Simulation summary

Q: What does PET-OMat-S+D3(BJ) (machine-learned potential) give for monoclinic Y4N2STeSe (#8)?
A: The Debye temperature from elastic wave velocities is 301.5 K.

Task: estimate the PBEsol result for CrGe2 (Pnma).
Answer: Debye temperature from elastic wave velocities 523.9 K

Q: What does PBEsol give for V4Mo5 (C2/m)?
A: The Debye temperature from elastic wave velocities is 453.0 K.

Q: What does PBEsol give for orthorhombic RhZrMg (#62)?
A: The Debye temperature from elastic wave velocities is 326.4 K.

Task: estimate the PBEsol result for orthorhombic ordered Mn2Ga0.5Al0.5 (#65).
Answer: Debye temperature from elastic wave velocities 591.2 K

Task: estimate the PBEsol result for orthorhombic ZnCu6Pt5 (#71).
Answer: Debye temperature from elastic wave velocities 299.4 K

Task: estimate the MACE-MPA-0 (machine-learned potential) result for CrFePd2Pt4 (P4/mmm).
Answer: Debye temperature from elastic wave velocities 332.4 K

Task: estimate the r2SCAN result for Cs2CuAgO2 (Fmmm).
Answer: Debye temperature from elastic wave velocities 154.6 K